At the DFT-r2SCAN level, RbKMnF6 in F-43m shows a lattice parameter along the a axis of 8.312 Å. At the DFT-PBEsol level, a Mn dopant on a Sn site in Sr2SnO4 (distrontium stannate) in P4_2/ncm, #138 (1 in 4) shows a lattice parameter along the a axis of 5.600 Å, a length of lattice vector c of 12.64 Å, an average of the 6 shortest interatomic distances from the doping site of 1.910 Å and a relative change in volume per atom of -4.261 %. At the DFT-r2SCAN level, W substituting for Ti (site 2 of 2) in Ti3CrN4 in Pmmm (1 in 12) shows a lattice parameter along the a axis of 2.993 Å, a lattice parameter b of 4.212 Å, a length of lattice vector c of 5.956 Å, an average of the 6 shortest interatomic distances from the doping site of 2.154 Å and a relative change in volume per atom of 0.444 %. According to DFT-r2SCAN, a Mo dopant on a vanadium site in VNbNa2S4 in P-6m2, #187 (1 in 4) has a lattice parameter along the a axis of 3.381 Å, a length of lattice vector c of 14.00 Å, an average of the 6 shortest interatomic distances from the doping site of 2.448 Å and a relative change in volume per atom of 0.947 %. According to HSE06+D3, Ga2S3 in Cmc21 has a lattice parameter along the a axis of 3.629 Å, a lattice parameter b of 18.81 Å, a length of lattice vector c of 5.916 Å, a density of 3.875 g/cm3, a mean NN distance of 2.283 Å and a mean layer spacing of 9.407 Å. Experimentally, Ga2S3 (monoclinic, Cc) has a density of 3.7 g/cm³ (298 K). At the DFT-r2SCAN level, an Au dopant on a Hg site in RhHgF6 in R-3, #148 (1 in 4) shows a lattice parameter along the a axis of 5.098 Å, a length of lattice vector c of 14.59 Å, an average of the 6 shortest interatomic distances from the doping site of 2.185 Å and a relative change in volume per atom of -2.218 %. At the DFT-r2SCAN level, a Sr dopant on a K site (site 2 of 2) in NaK2SbCl6 in R3, #146 (1 in 8) shows a lattice parameter along the a axis of 7.458 Å, a length of lattice vector c of 18.62 Å, an average of the 6 shortest interatomic distances from the doping site of 2.935 Å and a relative change in volume per atom of 1.431 %. According to DFT-r2SCAN, a Pd dopant on a Cu site (site 1 of 4) in Cu4Ag3Pt in Pmm2, #25 (12.5% Pd) has a lattice parameter along the a axis of 3.886 Å, a lattice parameter b of 3.897 Å, a length of lattice vector c of 7.629 Å, an average of the 12 shortest interatomic distances from the doping site of 2.718 Å and a relative change in volume per atom of 1.779 %. At the DFT-r2SCAN level, Al3Ir in P6_3/mmc, #194 shows a lattice parameter along the a axis of 4.270 Å and a length of lattice vector c of 7.746 Å. Experiment gives Al3Ir (P63/mmc) c = 7.756 Å (Na3As type). At the DFT-r2SCAN level, a Ga dopant on an Ag site in CdAg2GeS4 in Pmn2_1, #31 (1 in 8) shows a lattice parameter along the a axis of 7.691 Å, a lattice parameter b of 7.279 Å, a length of lattice vector c of 6.596 Å, an average of the 4 shortest interatomic distances from the doping site of 2.715 Å and a relative change in volume per atom of 0.295 %. At the DFT-r2SCAN level, a W dopant on a Nb site (site 1 of 5) in SnZnNb14 in P4/mmm, #123 (1 in 28) shows a lattice parameter along the a axis of 6.610 Å, a length of lattice vector c of 6.588 Å, an average of the 8 shortest interatomic distances from the doping site of 2.769 Å and a relative change in volume per atom of -0.338 %. At the DFT-r2SCAN level, Co4Ti3Mg in R-3m, #166 (remark: doubtful) shows a lattice parameter along the a axis of 4.212 Å and a length of lattice vector c of 20.66 Å. According to DFT-r2SCAN, a Te dopant on a S site in CuAu-type copper indium disulfide (1 in 16) has a lattice parameter along the a axis of 3.960 Å, a length of lattice vector c of 5.540 Å, an average of the 4 shortest interatomic distances from the doping site of 2.655 Å and a relative change in volume per atom of 2.352 %. At the rev-vdW-DF2 level, MnGa2S4 (manganese gallium sulfide) in R3m, #160 shows a lattice parameter along the a axis of 3.668 Å, a length of lattice vector c of 36.53 Å, a density of 3.777 g/cm3, a mean NN distance of 2.325 Å and a mean layer spacing of 12.18 Å. Experiment gives MnGa2S4 (α, C2/c) a density of 3.6 g/cm³ (X-ray density). According to DFT-r2SCAN, Sc3Hf2ZrN6 in C2/m has a lattice parameter along the a axis of 5.537 Å, a lattice parameter b of 9.588 Å, a length of lattice vector c of 5.538 Å, a density of 7.993 g/cm3, a mean NN distance of 2.245 Å and a cell angle beta (conventional cell) of 109.5 degrees. According to DFT-r2SCAN, an Au dopant on a Co site in Al4Ni3Co in Pmmm, #47 (1 in 4) has a lattice parameter along the a axis of 2.878 Å, a lattice parameter b of 4.082 Å, a length of lattice vector c of 8.166 Å, an average of the 8 shortest interatomic distances from the doping site of 2.599 Å and a relative change in volume per atom of 3.135 %. At the DFT-r2SCAN level, Te substituting for Cl in Rb2NbCl6 in Fm-3m (1 in 24) shows a lattice parameter along the a axis of 10.16 Å, a mean shortest interatomic distance from the doping site of 2.554 Å and a relative change in volume per atom of 2.864 %. According to DFT-r2SCAN, Rb substituting for Tl (8-fold site) in Tl3CoCl5 in I4/mcm (1 in 12) has a lattice parameter along the a axis of 8.428 Å, a length of lattice vector c of 14.43 Å, an average of the 8 shortest interatomic distances from the doping site of 3.316 Å and a relative change in volume per atom of 0.673 %. According to DFT-r2SCAN, Ga5Mg2 in I4/mmm, #139 has a lattice parameter along the a axis of 8.555 Å and a length of lattice vector c of 7.090 Å. In experiments on it, a = 8.62, c = 7.11 Å (Ga5Mg2 type). According to DFT-r2SCAN, Ni3B (trinickel boride) in I-42m, #121 has a lattice parameter along the a axis of 8.335 Å, a length of lattice vector c of 4.171 Å, a density of 8.567 g/cm3, a mean NN distance of 2.075 Å and a mean bond length at the Ni site for 2-fold coordination of 2.085 Å. Experiment gives Ni3B (Pnma) a density of 8.19 g/cm³ (X-ray). At the DFT-r2SCAN level, Au3BaSi in C2/m, #12 shows a lattice parameter along the a axis of 9.233 Å, a lattice parameter b of 9.233 Å and a length of lattice vector c of 5.340 Å. According to DFT-HSE06, a W dopant on a Cu site in Cu2MgSiS4 in Pmn2_1, #31 (1 in 8) has a lattice parameter along the a axis of 7.671 Å, a lattice parameter b of 6.463 Å, a length of lattice vector c of 6.159 Å, an average of the 4 shortest interatomic distances from the doping site of 2.364 Å and a relative change in volume per atom of 0.575 %. According to DFT-PBEsol, Pd3Cu4 in R-3 has a lattice parameter along the a axis of 11.02 Å and a length of lattice vector c of 5.103 Å. According to DFT-r2SCAN, SnSi3C in R3m has a lattice parameter along the a axis of 3.715 Å and a length of lattice vector c of 46.57 Å.